YZr2Ga [Cmcm], (110) surface, 4.2 Å film
functional: HSE06 hybrid DFT
remark: doubtful: it includes the strain energy of another functional's geometry
surface energy: 1.58 J/m²